Computed values

| compound | system | method | calculated bandgap [eV] |
|---|---|---|---|
| breithauptite (NiSb) | -1% strain applied along the [0001] axis | DFT-LDA | 0.0 |